Computed values

r²SCAN+rVV10 run on substrate-free ZrO2 film with a thickness of 4 cation layers, cut parallel to the (011) plane of the polar Pca21 crystal, bulk P ∥ c, clean slab, +/− faces set by P as cut (remark: not checked against measurements; the film left that phase as it relaxed, and what it became depends on the search; the k-mesh can miss a band edge) finished: surface ionization energy at the positive end of the polarization = 6.32 eV, ionization potential of the negatively polarized surface = 6.31 eV, electron affinity of the positive polar surface = 2.22 eV, electron affinity χ of the negatively poled surface = 2.21 eV, theoretical band-gap energy (counting any surface states) = 4.10 eV